{"compound": "LaMnO3", "space_group": "P21/c, monoclinic", "method": "r2SCAN+U", "computed E_g (direct) [eV]": 0.23}